Calculated properties

r2SCAN+D3(BJ) predicts that TiPt2S3Se3 in P3m1 has a density of states N(E) averaged over approximately E_F ± 0.2 eV of 0.098 states/eV per atom, a Voigt–Reuss–Hill shear modulus of 30.27 GPa, a modulus of elasticity (Hill average) of 74.12 GPa, an elastic tensor component C11 of 165.7 GPa, an elastic tensor component C12 of 46.81 GPa and an elastic tensor component C13 of 22.06 GPa. DFT-LDA predicts that Cs2NbI6 in Fm-3m (+2.4% biaxial strain in the (110) plane, other dimensions held) (remark: doubtful: a missing or small moment may come from starting with too little spin, or none) has a density of states N(E) averaged over approximately E_F ± 0.2 eV of 1.155 states/eV per atom.